Simulation summary

Q: What does r2SCAN+rVV10 give for a CaO₂ (001)/Na₂PtO₂ (001) stack?
A: The work of separation is 0.87 J/m², the shortest distance across is 2.26 Å and the interface dipole is 1.18 eV.

Task: estimate the r2SCAN with HSE06 band edges result for the Pd₃Mn–a-HfO₂ interface (remark: a learned potential made the glass; doubtful).
Answer: hole barrier 3.224 eV

Task: estimate the r2SCAN with HSE06 band edges result for the AlSb (110)–IrSn₂ interface (remark: this method failed its lab check).
Answer: electron barrier 1.08 eV and hole barrier 0.49 eV

Q: What does r2SCAN+rVV10 give for the interface between Sn (100) and rhombohedral MoB2-type MoB₂ (011̄2)?
A: The work of separation is 2.35 J/m², the work of adhesion (at most twice the metal's surface energy) is 1.19 J/m², the contact angle is 0 degrees and the spacing is 1.95 Å.

Q: What does r2SCAN+rVV10 give for the interface between Be (0001) and TiSi₂ (001) (C54 type) (remark: this method failed its lab check)?
A: The work of separation is 2.84 J/m², the work of adhesion (at most twice the metal's surface energy) is 2.84 J/m² and the contact angle is 65 degrees.

Task: estimate the r2SCAN+rVV10 with HSE06 band edges result for Fd-3m PrPt2(110) on F-43m ZnS(110) (remark: this method failed a lab check: a barrier's change between two metals on one substrate; 4f levels left out).
Answer: electron barrier 1.39 eV and hole barrier 2.01 eV

Task: estimate the r²SCAN result for the α-Ga₂O₃ (0001)–SrSi interface.
Answer: interface energy -5.56 J/m²

Task: estimate the r2SCAN+rVV10 result for Re(0001) on In2O3(110) (bixbyite structure).
Answer: spacing 1.58 Å

Q: What does r2SCAN+rVV10 give for a Ho (0001)/WS₂ (0001) stack?
A: The shortest distance across is 2.70 Å and the interface dipole is -1.20 eV.

Task: estimate the r2SCAN+rVV10 with HSE06 band edges result for a Sb₂Te (0001) contact on trigonal Si₃N₄ (101̄0) (remark: this method failed a lab check: a barrier's change between two metals on one substrate).
Answer: electron barrier 3.67 eV and hole barrier 2.48 eV

Task: estimate the r2SCAN+rVV10 with HSE06 band edges result for I-42d CuInS2(110) on Cmc21 HfGeTe4(010).
Answer: valence offset (film less substrate) -0.59 eV and conduction offset (film less substrate) -0.06 eV

Q: What does r2SCAN+rVV10 with HSE06 band edges give for Fm-3m YP(100) on Pnnm OsAs2(101) (remark: this method failed a lab check: a barrier's change between two metals on one substrate)?
A: The electron barrier is 0.74 eV and the hole barrier is 0.52 eV.